Calculated properties

Compound; Space group; System; Theory; Remark; Result
palladium adatom on free-standing single-layer 1T-ZrS2; -; -; HSE06; not checked against measurements; binding energy of the free neutral atom to the sheet (positive if bound) 2.98 eV
Cu on Ga's site with added H near the interface of amorphous SiO2 on amorphous InGaZnO4; -; 2.8 Å into the amorphous InGaZnO4 from interface 1; HSE06; "one site in one model; this method missed its lab check"; isotropic Cu-63 hyperfine coupling of the atom with the most spin (charge state +1) -251.0 MHz
amorphous 5:1:6 indium-gallium-zinc oxide; -; "O atom (bonded to 2 In and 2 Zn; 3.27 Å from the defect) at an O vacancy holding one H (charge -1; as H on metal; the missing O was bonded to 1 In and 2 Zn; nearest metals Zn at 1.9 Å, Zn at 2.0 Å, In at 2.4 Å, In at 2.7 Å and Zn at 2.8 Å)"; r²SCAN; "such values missed their lab check; a learned potential made the glass; metals trap two of the electrons, and in HSE06 such forms are almost never as stable as charge +1"; "quadrupole coupling C_Q of ¹⁷O -4.12 MHz; field-gradient asymmetry η 0.43"
4H-SiC; P63mc; complex formed by a Si antisite on the C site and a Si antisite on the C site, 4H polytype, charge +1, Cs symmetry, local vibrational mode: the 3rd highest of 3, in a phonon gap; PBEsol at r²SCAN's lattice; its lab check passed, but had no case like this; harmonic wavenumber 629 cm-1
clean Mo(110); -; "Cl atom (in Cl4Ta; bonded to Ta, and to Mo of the surface; one of 2 alike) of the adsorbed product of the step TaCl5 → TaCl4* + Cl*, adsorbed at a surface density of 0.89 × 10¹⁴ per cm²"; PBEsol ΔSCF on r²SCAN+rVV10 geometries; "not checked against measurements; the product may have lower forms"; core-level Cl 2p3/2 binding-energy shift (relative to Cl bonded to Ta in gaseous TaCl5, a mean over 5 such atoms, after adding the adsorbate-free surface's work function) -2.09 eV
a-InGaZnO4 cooled at a rate of 3 × 10¹² K/s; -; O atom (neighbours Ga at 1.81 Å (which has 4 O), Ga at 1.89 Å (4 O), In at 2.15 Å (6 O)), quenched structure 5, no defects, broadening of 1 eV, energy axis shifted so the ZnO peak matches experiment; r²SCAN with a full core hole; "such values missed their lab check; a learned potential made the glass"; "onset of the O K-edge absorption (where the cross-section reaches 0.25 Mb) 532.63 eV; centroid of the O K-edge absorption (over 528 to 548 eV) 538.65 eV; peak energy of the O K-edge absorption (1st of 2 peaks) 534.4 eV; peak energy of the O K-edge absorption (2nd of 2 peaks) 536.5 eV"
amorphous 2:3:1 indium-gallium-zinc oxide; -; "O atom (bonded to 2 In and 2 Ga; 3.49 Å from the defect) at an O vacancy holding one H (charge +1; as H on metal; the missing O was bonded to 1 In, 1 Ga and 2 Zn; nearest metals Zn at 1.9 Å, Zn at 2.0 Å, Ga at 2.1 Å, In at 2.4 Å and In at 3.3 Å)"; HSE06 on r²SCAN geometries; "such values missed their lab check; a learned potential made the glass"; quadrupole coupling C_Q of ¹⁷O 3.01 MHz
Ca1 F2; Fm-3m; O at the F position, total magnetic moment 1 μB for q = +2 and 0 μB for q = +1; HSE06; such values missed their lab check; "effective phonon energy (charge +2, along the +2/+1 configuration coordinate) 30 meV; relaxation energy (charge +1, from the geometry of charge +2) 2.58 eV; Huang Rhys factor (charge +1, from the geometry of charge +2) 77; effective phonon energy (charge +1, along the +2/+1 configuration coordinate) 30 meV; emission width at 0 K (electron capture at charge +2) 0.77 eV"
thermal ALD process for Mo5Si3 with Mo(CO)6 as the first precursor and Si2H6 as the second reactant on Si-terminated Mo5Si3(110); -; doses: 10 Pa for 2 s then 100 Pa for 10 s, with 5 s purges; a mean-field microkinetic model on RPBE//rev-vdW-DF2 (worse than guessing on published processes); "this model missed its lab check; growth from the precursor alone may be false; the model has no sink for the precursor's carbon, so any that stays limits growth; no growth of Mo5Si3; that may be false, as this functional puts deposition too far uphill"; "net Mo growth per cycle (100 °C) 0.00 atoms/nm²; net Si growth per cycle (100 °C) 0.00 atoms/nm²; net Mo growth per cycle (200 °C) 0.00 atoms/nm²; net Si growth per cycle (200 °C) 0.00 atoms/nm²; net Mo growth per cycle (300 °C) 0.00 atoms/nm²; net Si growth per cycle (300 °C) 0.00 atoms/nm²"
m-ZrO2; -; complex formed by Ti at the Zr position and Hf at the Zr position, charge -1, spin 1/2, about C1 symmetry, nucleus: Hf with 7 O at 2.07 to 2.26 Å, part of the defect, 3.43 Å from the atom with the most spin; PBEsol on HSE06 geometries; "hardly checked against measurements for such a metal; the isotropic part lacks core polarization"; "isotropic ¹⁷⁷Hf hyperfine coupling a -0.38 MHz; axial ¹⁷⁷Hf hyperfine coupling b (A∥ = a + 2b) 0.07 MHz"
a shorted capacitor of polar (Pca21) Hf0.5Zr0.5O2 (001) between Ti-ended TiN(111) electrodes; -; 8 cation planes thick, ordered alloy, rock-salt TiN strained to fit the film, single domain, polarization counted from cubic fluorite, with Ge in place of all the outermost cations at its top interface, polarized away from the top interface; r²SCAN+rVV10; "not checked against measurements; an interface reacted; the film became distorted at an interface"; out-of-plane electric field in the film (negative if it opposes the polarization) -10.7 MV/cm
amorphous In-Ga oxide (In:Ga = 2:1); -; "O atom (bonded to 2 In and 1 Ga; 2.58 Å from the defect) at interstitial H (charge +1; as a hydroxyl; nearest metals In at 2.6 Å, Ga at 2.6 Å, In at 2.7 Å, In at 2.8 Å and In at 3.5 Å)"; LAK on r²SCAN geometries; "such values missed their lab check; a learned potential made the glass"; quadrupole coupling C_Q of ¹⁷O 3.27 MHz